Simulation summary

Within DFT-r2SCAN, orthorhombic Al1 Ir1 S5 Sr2 (Pca2₁) is found to have a V/N of 22 Å³/atom.
GeTeSe (P21/m) was studied in HSE06 with spin-orbit coupling, where its calculated VBM–CBM gap equals 0.2 eV.
Within r²SCAN+rVV10, TaOI2Br (C2/m) is found to have a mass density of 6.04 g/cc, a formation energy ΔE_cp relative to the most competing phases of 7 meV per atom and a cohesive energy (E_coh) of 4.50 eV atom⁻¹.
orthorhombic B1 H1 O2 (Pca2₁) was studied in DFT-r2SCAN, where its shear modulus G equals 91 GPa and its Young's modulus equals 197 GPa.
monoclinic Ga1 O5 Sr2 Y1 (Cc) was studied in r²SCAN+U, where its V/N equals 14 Å³/atom.
Within DFT-r2SCAN, monoclinic Cu₂GeS₃ is found to have a V/N of 18 Å³/atom.
BaGa3SbO5 (Imma) was studied in DFT-r2SCAN, where its V/N equals 18 Å³/atom.
the (0001) rhombohedral Sc2 Te3 surface (R3̄c) was studied in r²SCAN+rVV10, where its ionisation energy equals 5.8 eV.
Within r²SCAN+rVV10, orthorhombic ordered Sn₀.₅Ge₀.₅O₂ (Cmmm) is found to have a formation energy from the elements of -1.9 eV atom⁻¹.
Within DFT-r2SCAN, Sr2YPSe6 (P-1) is found to have a calculated E_g (direct) of 0.92 eV.
trigonal O1 Sn1 Zn1 (P3m1) was studied in r²SCAN+rVV10, where its mass density equals 6.64 g/cc, its formation energy ΔE_cp relative to the most competing phases equals 130 meV per atom, its cohesive energy (E_coh) equals 3.65 eV atom⁻¹ and its electronic density of states at the Fermi level N(E_F) equals 0.16 per eV per atom.
tetragonal Cd1 Cs2 O4 Pb1 (I4̄) was studied in DFT-r2SCAN, where its formation energy from the elements equals -1.3 eV atom⁻¹.
Within r²SCAN+U, MnAlZrO5 (P21/c) is found to have a calculated VBM–CBM gap of 0.3 eV.
tetragonal Be2 Se4 Si1 (I4̄) was studied in r²SCAN+rVV10, where its magnetic moment per atom equals 0.0 μB/atom.
Within DFT-r2SCAN, orthorhombic Cs1 I3 Sr1 (Pnma) is found to have a magnetic moment per atom of 0.0 μB/atom.
cubic Mo1 N9 (Pm3̄m) was studied in DFT-PBEsol, where its formation energy from the elements equals 0.3 eV atom⁻¹.
Zr5O3 (Pmc21) was studied in DFT-r2SCAN, where its formation energy from the elements equals -2.2 eV atom⁻¹.
Within PBEsol+DMFT at 600 K with a fixed double counting, paramagnetic, rhombohedral Fe6 Sn1 (R3̄m) (double counting: fixed, bands: pbesol, kelvin: 600) is found to have a paramagnetic DMFT band gap of 0.0 eV, a DMFT long-time local moment along one axis in the paramagnetic state, maximum over sites of 2.32 Bohr magnetons and a maximum DMFT instantaneous local moment √⟨m_z²⟩ of 2.62 Bohr magnetons.
Within DFT-r2SCAN, MnBe2 (P63/mmc) is found to have a formation energy from the elements of -0.2 eV atom⁻¹.
Within DFT-r2SCAN, rhombohedral Ca2 In1 Ru1 (R3̄m) is found to have a mass density of 4.60 g/cc, a formation energy ΔE_cp relative to the most competing phases of 80 meV per atom, a cohesive energy (E_coh) of 3.49 eV atom⁻¹ and an electronic density of states at the Fermi level N(E_F) of 0.96 per eV per atom.
tetragonal C4 Ta1 Ti3 (P4/mmm) was studied in DFT-r2SCAN, where its mass density equals 7.43 g/cc, its formation energy ΔE_cp relative to the most competing phases equals 12 meV per atom, its cohesive energy (E_coh) equals 7.51 eV atom⁻¹ and its electronic density of states at the Fermi level N(E_F) equals 0.21 per eV per atom.
Within r²SCAN+U, monoclinic O12 Ti2 V9 (C2) (remark: the magnetic order is undecided) is found to have a magnetic moment per atom of 0.0 μB/atom.
orthorhombic Ag1 F6 Na1 Si1 (P2₁2₁2) was studied in DFT-r2SCAN, where its magnetic moment per atom equals 0.0 μB/atom.
Within DFT-r2SCAN, tetragonal Al1 Fe4 Ge2 Si4 (P4/mmm) (no spin) is found to have a V/N of 13 Å³/atom.